Simulation summary

We ran PBEsol on HSE06 geometries on the model's 52 Si atoms bonded to four C in the 4H-SiC in a stack of nitrided SiO2 film on a 4H-SiC(11-20) substrate (remark: atoms' shifts narrowly missed their lab check; one small model of the interface; the frozen core made Si's shifts 12% too large in test molecules) and found that its mean initial-state Si 2p binding-energy shift (relative to the mean line inside the 4H-SiC) is 0.00 eV, its lowest initial-state Si 2p binding-energy shift (relative to the mean line inside the 4H-SiC) is -0.12 eV and its highest initial-state Si 2p binding-energy shift (relative to the mean line inside the 4H-SiC) is 0.14 eV.